hexagonal vanadium diboride, biaxially strained by -2.4% in the (0001) plane, cell otherwise fixed by PBEsol → near-Fermi-level density of states (DOS, window half-width ≈ 0.2 eV) 0.385 states/eV per atom, avg. Fermi velocity vF 5.155 10⁵ m/s, E_strain 24.15 meV/atom, average in-plane normal stress (+ tensile, − compressive) -22.34 GPa
Ni₅AgSe (P4/mmm), using the Pd₅AgSe cell parameters by SG4 → near-Fermi-level density of states (DOS, window half-width ≈ 0.2 eV) 1.620 states/eV per atom
Hf₄NbN₄ (I4/m), pressurized to 5 GPa by LDA → near-Fermi-level density of states (DOS, window half-width ≈ 0.2 eV) 0.332 states/eV per atom
CoNiInSb (Pmma), +1.5% biaxial strain in the (100) plane by LDA → near-Fermi-level density of states (DOS, window half-width ≈ 0.2 eV) 0.772 states/eV per atom, spin polarisation in the vicinity of the Fermi level -38.85 %, maximum local spin moment 0.599 Bohr magnetons, E_strain 1.396 meV/atom, average in-plane normal stress (+ tensile, − compressive) 1.238 GPa